First-principles data

When a sheet of BiSb₅Te₉ (uniaxial ε = +1% along the shortest lattice translation) is calculated with DFT (PBE), the conduction band minimum below the vacuum level is 4.5 eV.
When monoclinic CaFe₂GeO₆ (C2, no. 5) is calculated with PBE+U, the volume is 12 Å³ per atom.